{"compound": "In4Sn4BiSb3", "space_group": "P3m1", "method": "SOGGA11", "remark": "doubtful: it includes the strain energy of another functional's geometry", "energy of mixing from InSnSb and InSnBi in the P3m1 structure [meV/atom]": 1.626}
{"compound": "In4Sn4Bi3Sb", "space_group": "P3m1", "method": "SOGGA11", "remark": "doubtful: it includes the strain energy of another functional's geometry", "energy of mixing from InSnSb and InSnBi in the P3m1 structure [meV/atom]": 1.359}
{"compound": "In2Sn2BiSb", "space_group": "Pm", "method": "MACE-MPA-0 (machine-learned potential)", "energy of mixing from InSnSb and InSnBi in the P3m1 structure [meV/atom]": 1.638}